Crystal, Method, Remark, Result
"interface of β-Ga1.75Al0.25O3 with β-AlGa0.75In0.25O3, (−201) orientation, at the in-plane lattice constant of β-AlGa0.75In0.25O3", a dielectric-dependent hybrid + spin-orbit coupling, this method failed a lab check: barrier for holes, ΔE_v (β-Ga1.75Al0.25O3 relative to β-AlGa0.75In0.25O3) 0.00435 eV
Ge/Zn0.25Mg0.75S on GaAs(110), HSE06 + spin-orbit coupling, -, ΔE_v (Ge relative to Zn0.25Mg0.75S) 2.97 eV; calculated bandgap of Ge 0.711 eV; calculated bandgap of Zn0.25Mg0.75S 3.98 eV
"interface of Ga0.625In0.375N with Ga0.4375Al0.5625N, (0001) orientation, at the in-plane lattice constant of ZnO", HSE06 + spin-orbit coupling, this method failed a lab check: barrier for holes, ΔE_v (Ga0.625In0.375N relative to Ga0.4375Al0.5625N) 0.567 eV
"interface of GaN with Ga0.125Al0.875N, (0001) orientation, at the in-plane lattice constant of Al0.1875Ga0.8125N", HSE06 + spin-orbit coupling, this method failed a lab check: barrier for holes, ΔE_v (GaN relative to Ga0.125Al0.875N) 0.531 eV
"interface of Ga0.625Al0.375N with Ga0.75In0.25N, (0001) orientation, at the in-plane lattice constant of Al0.0625Ga0.9375N", HSE06 + spin-orbit coupling, this method failed a lab check: barrier for holes, ΔE_v (Ga0.625Al0.375N relative to Ga0.75In0.25N) -0.518 eV
PbTiO3/LaGaO3 on PbTiO3(001), a dielectric-dependent hybrid + spin-orbit coupling, -, ΔE_v (PbTiO3 relative to LaGaO3) 1.18 eV; calculated bandgap of PbTiO3 2.47 eV; calculated bandgap of LaGaO3 5.66 eV
"interface of β-Ga1.75In0.25O3 with β-Al0.5In0.25Ga1.25O3, (010) orientation, at the in-plane lattice constant of β-Al0.5In0.25Ga1.25O3", a dielectric-dependent hybrid + spin-orbit coupling, this method failed a lab check: barrier for holes, ΔE_v (β-Ga1.75In0.25O3 relative to β-Al0.5In0.25Ga1.25O3) -0.122 eV
"interface of Al0.125Ga0.875As0.5Sb0.5 with Al0.5625In0.4375As, (001) orientation, at the in-plane lattice constant of InP", HSE06 + spin-orbit coupling, -, ΔE_v (Al0.125Ga0.875As0.5Sb0.5 relative to Al0.5625In0.4375As) 0.628 eV; calculated bandgap of Al0.5625In0.4375As 1.53 eV
Ge/Al0.4375Ga0.5625As0.375P0.625 on GaAs(110), HSE06 + spin-orbit coupling, -, ΔE_v (Ge relative to Al0.4375Ga0.5625As0.375P0.625) 1.06 eV; calculated bandgap of Ge 0.711 eV; calculated bandgap of Al0.4375Ga0.5625As0.375P0.625 1.95 eV
"interface of Ge with Ga0.1875Al0.8125As, (110) orientation, at the in-plane lattice constant of GaAs", HSE06 + spin-orbit coupling, -, ΔE_v (Ge relative to Ga0.1875Al0.8125As) 1.13 eV; calculated bandgap of Ge 0.711 eV; calculated bandgap of Ga0.1875Al0.8125As 1.96 eV
"interface of Al0.5625In0.4375P with MgS, (110) orientation, at the in-plane lattice constant of Ge", HSE06 + spin-orbit coupling, -, ΔE_v (Al0.5625In0.4375P relative to MgS) 1.95 eV; calculated bandgap of Al0.5625In0.4375P 2.20 eV; calculated bandgap of MgS 4.53 eV
Al0.1875Ga0.8125N/In0.0625Al0.875Ga0.0625N on Al0.1875Ga0.8125N(0001), HSE06 + spin-orbit coupling, this method failed a lab check: barrier for holes, ΔE_v (Al0.1875Ga0.8125N relative to In0.0625Al0.875Ga0.0625N) 0.413 eV
"interface of β-Ga1.5In0.5O3 with β-Ga2O3, (010) orientation, at the in-plane lattice constant of β-In0.25Ga1.75O3", a dielectric-dependent hybrid + spin-orbit coupling, this method failed a lab check: barrier for holes, ΔE_v (β-Ga1.5In0.5O3 relative to β-Ga2O3) 0.00959 eV
"interface of BiScO3 with Y0.5La0.5LuO3, (001) orientation, at the in-plane lattice constant of PrScO3", a dielectric-dependent hybrid + spin-orbit coupling, -, ΔE_v (BiScO3 relative to Y0.5La0.5LuO3) 0.329 eV; calculated bandgap of BiScO3 3.48 eV; calculated bandgap of Y0.5La0.5LuO3 6.45 eV
"interface of AgNbO3 with NaSb0.75Ta0.25O3, (001) orientation, at the in-plane lattice constant of LSAT", a dielectric-dependent hybrid + spin-orbit coupling, -, ΔE_v (AgNbO3 relative to NaSb0.75Ta0.25O3) 1.74 eV; calculated bandgap of AgNbO3 2.04 eV; calculated bandgap of NaSb0.75Ta0.25O3 4.61 eV
In0.5625Ga0.4375As0.875P0.125/In0.5625Al0.4375P on In0.5625Al0.4375P(001), HSE06 + spin-orbit coupling, -, ΔE_v (In0.5625Ga0.4375As0.875P0.125 relative to In0.5625Al0.4375P) 0.802 eV; calculated bandgap of In0.5625Ga0.4375As0.875P0.125 0.798 eV
NaSbO3/K0.5Ag0.5TaO3 on SrTiO3(001), a dielectric-dependent hybrid + spin-orbit coupling, -, ΔE_v (NaSbO3 relative to K0.5Ag0.5TaO3) -1.03 eV; calculated bandgap of NaSbO3 3.31 eV; calculated bandgap of K0.5Ag0.5TaO3 3.50 eV
In0.25Ga0.75N/Al0.6875Ga0.3125N on GaN(10−10), HSE06 + spin-orbit coupling, this method failed a lab check: barrier for holes, ΔE_v (In0.25Ga0.75N relative to Al0.6875Ga0.3125N) 0.574 eV
"interface of BaSn0.75Hf0.25O3 with SrHf0.25Zr0.75O3, (001) orientation, at the in-plane lattice constant of BaSn0.75Hf0.25O3", a dielectric-dependent hybrid + spin-orbit coupling, -, ΔE_v (BaSn0.75Hf0.25O3 relative to SrHf0.25Zr0.75O3) 0.0127 eV; calculated bandgap of BaSn0.75Hf0.25O3 4.52 eV; calculated bandgap of SrHf0.25Zr0.75O3 5.99 eV
"interface of β-Ga1.5Al0.5O3 with β-Al1.5In0.25Ga0.25O3, (−201) orientation, at the in-plane lattice constant of β-AlGaO3", a dielectric-dependent hybrid + spin-orbit coupling, this method failed a lab check: barrier for holes, ΔE_v (β-Ga1.5Al0.5O3 relative to β-Al1.5In0.25Ga0.25O3) 0.0908 eV
"interface of In0.25Al0.3125Ga0.4375N with AlN, (0001) orientation, at the in-plane lattice constant of Al0.3125Ga0.6875N", HSE06 + spin-orbit coupling, this method failed a lab check: barrier for holes, ΔE_v (In0.25Al0.3125Ga0.4375N relative to AlN) 0.599 eV
SrZr0.5Hf0.5O3/PbSnO3 on Sr0.5Pb0.5SnO3(001), a dielectric-dependent hybrid + spin-orbit coupling, -, ΔE_v (SrZr0.5Hf0.5O3 relative to PbSnO3) -1.06 eV; calculated bandgap of SrZr0.5Hf0.5O3 6.15 eV; calculated bandgap of PbSnO3 3.00 eV
"interface of NaSbO3 with PbGe0.75Zr0.25O3, (001) orientation, at the in-plane lattice constant of CaZr0.5Ge0.5O3", a dielectric-dependent hybrid + spin-orbit coupling, -, ΔE_v (NaSbO3 relative to PbGe0.75Zr0.25O3) -1.64 eV; calculated bandgap of NaSbO3 3.59 eV; calculated bandgap of PbGe0.75Zr0.25O3 3.28 eV
"interface of Sn0.125Ge0.875 with Sn0.125Si0.875, (110) orientation, at the in-plane lattice constant of Si0.375Ge0.625", HSE06 + spin-orbit coupling, -, ΔE_v (Sn0.125Ge0.875 relative to Sn0.125Si0.875) 0.812 eV; calculated bandgap of Sn0.125Si0.875 0.836 eV